Calculations on Sc<sub>3</sub>Y<sub>2</sub>S<sub>6</sub> (C2/m) with r2SCAN meta-GGA yield a photon-energy span of the optically clear window above the lowest-lying plasmon mode of 0.00 eV, a spectral width of the hyperbolic region of 0.00 eV, a chroma C* of 31, a L* of 39, an a* (+ red, − green) of 31 and a CIELAB b* of 3.
With r²SCAN+rVV10, we obtain for a (011)-oriented surface of ZrI<sub>3</sub> (Pmmn) an IP of 4.36 eV.
With r2SCAN meta-GGA, we obtain for Al<sub>4</sub>Ga<sub>4</sub>Cu<sub>3</sub>Pt (P-43m) a ratio of the second-largest to the largest principal plasma energy of 1, a planar-surface α<sub>s</sub> of 27 %, a light transmittance τ<sub>v</sub> of a layer of thickness 10 nm under daylight illumination of 39 %, a Q<sub>LSP</sub> (−ε′/ε″) at 633 nm of 0.95, a reflectivity R(λ = 633 nm) of 64 % and an absolute reflectance anisotropy between polarizations at 633 nm of 0 points.
Calculations on Nb<sub>5</sub>ScC<sub>6</sub> (P-3m1) (spin-orbit: if heavy) with linear response in r²SCAN yield an electron-phonon coupling strength of 0.86.
With r²SCAN, for one domain at 0 K, we obtain for 2H-SiC (P63mc) an abs(d<sub>33</sub>) of 0.6 pC/N.
With r2SCAN meta-GGA, we obtain for Hf<sub>3</sub>SiO<sub>8</sub> (P-43m) a shear modulus G of 99 GPa and a tensile modulus of 263 GPa.
Calculations on TaBO<sub>4</sub> (I4<sub>1</sub>/a) with HSE06 hybrid DFT yield a calculated energy band gap of 4.74 eV.
With r²SCAN+rVV10, we obtain for SnF<sub>3</sub> (P6/mmm) a volume per atom of 21.2 Å^3/atom.
Calculations on Ni3N (P6322) with anisotropic Eliashberg theory in r²SCAN yield an anisotropic Eliashberg Tc with the r2SCAN functional (incl. SOC correction, if any) of 0.0 K.
Calculations on NbTiGdO<sub>6</sub> (Pna2<sub>1</sub>) with r2SCAN meta-GGA yield a bulk modulus B of 185 GPa.
Calculations on Co<sub>3</sub>Ge<sub>2</sub> (Pnma) with r2SCAN meta-GGA yield a frequency shift per unit pressure of the highest Gamma-point phonon of 3.91 cm⁻¹ per GPa, a Gruneisen parameter of the highest-frequency Gamma-point phonon of 1.82, a pressure coefficient of the highest-frequency Raman mode of 3.91 cm⁻¹ per GPa, a smallest zone-centre mode Grüneisen parameter γ<sub>i</sub> (ω > 50 cm⁻¹) of 0.85, a B (hydrostatic compression) of 161 GPa and a frequency of the highest optical mode at q = 0 neglecting LO–TO splitting of 346 cm⁻¹.
With r²SCAN+U, we obtain for TiMnSiO<sub>5</sub> (P-1) a bulk modulus B of 139 GPa.